DFT results

| Compound | Case | Method | Remark | Net s spin on the atom (in its PAW sphere) [electrons] | Net p spin on the atom (in its PAW sphere) [electrons] | Net d spin on the atom (in its PAW sphere) [electrons] |
|---|---|---|---|---|---|---|
| a-InGaZnO₄ (cooling rate 270 K/ps) | Zn atom (neighbours O at 1.88, 1.96, 2.00 and 2.00 Å; nearest metal In at 3.07 Å; 2.68 Å from the defect) at interstitial H (charge 0; as H on metal; nearest metals Zn at 1.8 Å, Ga at 2.0 Å, Zn at 2.7 Å, In at 3.1 Å and Ga at 3.1 Å) | r²SCAN | a learned potential made the glass; the structure isn't a minimum in HSE06; this form is never the stable one in HSE06 | -0.002 | -0.002 | 0.001 |